{"compound": "wurtzite gallium nitride", "system": "N-Sc pair (Nᵢ–Sc(Ga)), charge 0, spin 1/2, about C1 symmetry, nucleus: Ga with 4 N at 1.92 to 1.94 Å, 2.75 Å from the atom with the most spin", "method": "r2SCAN on HSE06 geometries", "quadrupole coupling eQVzz/h of ⁶⁹Ga [MHz]": 19.5, "net spin on the atom (in its Voronoi cell) [electrons]": 0.029}
{"compound": "beta-Ga2O3", "space_group": "C2/m", "system": "Bi on Ga's site, charge +1, spin 1/2, on the Ga site with 6 O at a mean 2.00 Å, about Cs symmetry, nucleus: Ga with 6 O at 1.91 to 2.12 Å, 3.16 Å from the atom with the most spin, mean of 2 alike", "method": "DD-PBE0 on HSE06 geometries", "quadrupole coupling eQVzz/h of ⁶⁹Ga [MHz]": 4.62, "net spin on the atom (in its Voronoi cell) [electrons]": -0.001}
{"compound": "rock-salt magnesium oxide", "system": "Ti-Ga pair (Ti(Mg)–Ga(Mg)), charge 0, spin 1/2, about C2v symmetry, nucleus: Ga with 4 O at 2.08 to 2.24 Å, part of the defect, 2.62 Å from the atom with the most spin", "method": "DD-PBE0 on HSE06 geometries", "remark": "this charge is never the stable one", "quadrupole coupling eQVzz/h of ⁶⁹Ga [MHz]": -37.1, "net spin on the atom (in its Voronoi cell) [electrons]": -0.062}
{"compound": "monoclinic ZrO2", "space_group": "P21/c", "system": "Ga on Zr's site, charge +2, spin 3/2, about C1 symmetry, nucleus: Ga with 5 O at 1.87 to 2.17 Å, part of the defect, 2.17 Å from the atom with the most spin", "method": "HSE06 hybrid DFT", "remark": "a lower, rearranged state exists", "quadrupole coupling eQVzz/h of ⁶⁹Ga [MHz]": -26.2, "field-gradient asymmetry η": 0.59, "net spin on the atom (in its Voronoi cell) [electrons]": -0.012, "net s spin on the atom (in its PAW sphere) [electrons]": -0.007, "net p spin on the atom (in its PAW sphere) [electrons]": -0.011, "net d spin on the atom (in its PAW sphere) [electrons]": 0.001}
{"compound": "alpha-quartz silica", "system": "Sn-Ga pair (Sn(Si)–Ga(Si)), charge 0, spin 1/2, about C1 symmetry, nucleus: Ga with 4 O at 1.75 to 1.98 Å, part of the defect, 1.98 Å from the atom with the most spin", "method": "r2SCAN on HSE06 geometries", "quadrupole coupling eQVzz/h of ⁶⁹Ga [MHz]": 60.8, "net spin on the atom (in its Voronoi cell) [electrons]": -0.011}
{"compound": "IGZO (InGaZnO₄)", "space_group": "P2/m, #10", "system": "substitutional Rh on the Ga site, Ga and Zn ordered in rows, charge 0, spin 1, about Cs symmetry, nucleus: Ga with 5 O at 1.87 to 2.19 Å, 3.35 Å from the atom with the most spin, mean of 2 alike", "method": "HSE06 hybrid DFT", "quadrupole coupling eQVzz/h of ⁶⁹Ga [MHz]": 11.7, "field-gradient asymmetry η": 0.47, "net spin on the atom (in its Voronoi cell) [electrons]": 0.007, "net s spin on the atom (in its PAW sphere) [electrons]": 0.002, "net p spin on the atom (in its PAW sphere) [electrons]": 0.003, "net d spin on the atom (in its PAW sphere) [electrons]": 0.003}